Calculated properties

Formula, Space group, System, Theory, Remark, Result
Mo5Ge3C, P63/mcm, -, vdW-DF3-opt1, -, "near-Fermi-level density of states (DOS, window half-width ≈ 0.4 eV) 0.746 states/eV per atom"
Hf2ZrTaS8 (hafnium zirconium tantalum sulfide), P2/m, "neutral Zr-on-Hf antisite (Zr_Hf) (site 1 of 2), relative to the pure elements, supercell of 24 atoms", MACE-MPA-0 (machine-learned potential), doubtful: it includes the strain energy of another functional's geometry, ΔE_f 0.20 eV
LiSrBi, P4/nmm, "(100) surface, 9.6 Å film", DFT-HSE06, -, calculated E_g^dir 0.740 eV
TiRe2S3Se3, Cm, -, r²SCAN+D3(BJ), -, E_f -0.82 eV/atom
Ti-Sn compound Ti3Sn, Pm-3m, "Ta on the Sn site (Ta_Sn), 1 out of 8", DFT (LDA), -, "near-Fermi-level density of states (DOS, window half-width ≈ 0.4 eV) 1.409 states/eV per atom"
HfTiAg10, I4/mmm, -, mBEEF, -, E_f 0.01 eV/atom
ordered Ba0.25Sr0.75S, Cmmm, "neutral S vacancy (V_S) (next to 2 Ba and 4 Sr), supercell size: 48 atoms", DFT-PBEsol, "doubtful: the moment doesn't fit the electron count, so bands are partly filled on this k-mesh", net spin magnetic moment per cell 0.862 μ_B; largest local spin magnetic moment μ_spin 0.023 μ_B
Ir-Cu-Al compound IrCu3Al6, P3m1, -, DFT-r2SCAN, -, E_f -0.45 eV/atom
BeCu2GeSe4, I-42m, "As on the Se site (As_Se), 1 out of 16", DFT-PBEsol, -, "near-Fermi-level density of states (DOS, window half-width ≈ 0.4 eV) 0.248 states/eV per atom"
Cd5ZnS4Se2, Cm, "neutral Cd vacancy (site 4 of 5), 24-atom cell", DFT-r2SCAN, "doubtful: the moment doesn't fit the electron count, so bands are partly filled on this k-mesh", calculated largest gap near E_F 1.450 eV; calculated E_gap (HOMO-LUMO) 0.000 eV
Nb4V2C3 (niobium vanadium carbide), P31m, "(10-10) surface, 4.6 Å thick layer", DFT-r2SCAN, -, E_surf 3.14 J/m^2
DyFe4Cu3O12 (dysprosium iron copper oxide), Im-3, -, DFT-HSE06, "doubtful: the run may have ended in a false, metastable or unconverged electronic or spin state", "near-Fermi-level density of states (DOS, window half-width ≈ 0.4 eV) 0.227 states/eV per atom; DOS spin polarization near E_F -100 %; largest local spin magnetic moment μ_spin 4.938 μ_B"